Calculated properties

| formula | symmetry | theory | principal component of the electric field gradient at the silver site [×10²¹ V/m²] | ηQ(Ag) |
|---|---|---|---|---|
| orthorhombic Sr₃Ag₂Ga₉ | Immm, orthorhombic | DFT (r2SCAN) | -1.47 | 0.47 |